r²SCAN+rVV10 run on monoclinic Na₅TlBr₆ [C2/m, #12] finished: electron effective mass m* = 0.73 m0
DFT (r2SCAN) run on trigonal AgGa(SeO₄)₂ [P3̄, #147] finished: electron effective mass m* = 0.44 m0
r²SCAN+U+rVV10 run on monoclinic PbVOBr₄ [C2, #5] finished: electron effective mass m* = 4.00 m0
DFT (r2SCAN) run on rhombohedral ordered AgMg₀.₅Hg₀.₅Cl₃ [R3, #146] finished: electron effective mass m* = 0.43 m0